With r2SCAN+rVV10, we obtain for NaSnAs (#186) a volume of 26.8 Å^3/atom.